DFT results

We ran GGA-PBEsol on fcc antimony in Fm$\bar{3}$m, cubic and found that its electronic DOS in a window of about ±0.2 eV centered on the Fermi energy is 0.691 states/eV per atom and its average Fermi velocity is 14.06 10⁵ m/s.